DFT (r2SCAN) predicts that the (100) surface of NbWCr2N2 (P4/nmm) (7.5 Å film) (remark: doubtful: it includes the strain energy of another functional's geometry) has a surface energy per unit area of 3.3 J m-2.

DFT (PBE) predicts that the (11-20) surface of GaScN2 (R3m) (5.0 Å film) (remark: doubtful: it includes the strain energy of another functional's geometry) has a surface energy per unit area of 1.4 J m-2.

rVV10 predicts that the (0001) surface of dhcp Co (P63/mmc) (18.2 Å film) (remark: doubtful: it includes the strain energy of another functional's geometry) has a surface energy per unit area of 2.3 J m-2. Experiment gives Co (Fm-3m) a mean surface energy of 1.95 J/m² (solid at melting point).

PET-OMAD-S (machine-learned potential) gives B-tantalum(V) oxide(001) surface (C2/c) (5.4 Å slab) a surface energy per unit area of 1.6 J m-2.

AM05 predicts that the (10-10) surface of wurtzite CdTe (P63mc) (4.0 Å film) (remark: doubtful: it includes the strain energy of another functional's geometry) has a surface energy per unit area of 0.2 J m-2.

DFT (PBE) gives the (110) surface of NiSi (Pmmn) (8.9 Å film) a surface energy per unit area of 0.9 J m-2.

DFT (PBEsol) gives 211 MAX phase vanadium aluminium carbide(112̄0) surface (4.3 Å slab) a surface energy per unit area of 3.0 J m-2.

MACE-MPA-0 (machine-learned potential) predicts that cubic Ni₃Ga(111) surface (Pm3̄m) (4.1 Å slab) has a surface energy per unit area of 1.6 J m-2.